DFT results

At the BEEF-vdW level, SBN50 in P2/m (-1.2% biaxial strain in the (100) plane) shows an electron effective mass of 0.99 m_e.